First-principles data

Formula  Case  Theory  Remark  Adsorption energy ΔE_ads (exothermic negative) [eV]
SiH4 on CoSi2(111), Si termination, precovered with 2.7 (Cp) per nm²  1.49 nm² cell  optB88-vdW//rev-vdW-DF2  the same calculation in rev-vdW-DF2 missed its lab check on clean surfaces; the search may have missed a lower arrangement of the layer  -0.32